{"formula": "beta-silicon nitride", "sg": "P63/m", "case": "selenium at the nitrogen position, 1 × 10²⁰ cm⁻³ defects of charge -1 at the N(2c) site on the C3 axis, excluding scattering by free carriers", "xc": "PBEsol (partly with r2SCAN force constants) + T-matrix and Boltzmann transport", "remark": "the same calculation in r2SCAN missed its lab check on dopants that give free carriers; the defect's scattering is probably a little low; this method makes the pure crystal's conductivity far too high", "mode-averaged phonon-defect scattering rate at ν = 2 THz [ns⁻¹]": 2.4, "mode-averaged phonon-defect scattering rate at ν = 3 THz [ns⁻¹]": 33, "mode-averaged phonon-defect scattering rate at ν = 4 THz [ns⁻¹]": 330, "mode-averaged phonon-defect scattering rate at ν = 6 THz [ns⁻¹]": 190, "mode-averaged phonon-defect scattering rate at ν = 8 THz [ns⁻¹]": 170, "mode-averaged phonon-defect scattering rate at ν = 12 THz [ns⁻¹]": 170}